Simulation summary

With r2SCAN, we obtain for cubic LaPd$_{4}$Sn$_{12}$ [Im$\bar{3}$] a total magnetic moment per atom of 0.0 μB/atom.